Calculated properties

Task: estimate the HSE06 result for Ti3Zr (space group P-6m2).
Answer: E$_f$ 0.07 eV/atom

Q: What does LDA give for ScRhNi2 (space group P4/mmm) (remark: doubtful)?
A: The E$_f$ is -0.49 eV/atom.

Task: estimate the MS0 result for HfTiN2O (space group I4mm).
Answer: E$_f$ -2.22 eV/atom

Q: What does r²SCAN give for Mn2AlPb (space group I4mm)?
A: The E$_f$ is 0.39 eV/atom.